First-principles data

Task: estimate the hybrid DFT (HSE06) result for the (010) surface plane of Ga<sub>2</sub>AlNAs<sub>2</sub> [Imm2, no. 44] (film 3.8 angstroms in thickness).
Answer: calculated E<sub>g</sub> (direct) 1.524 eV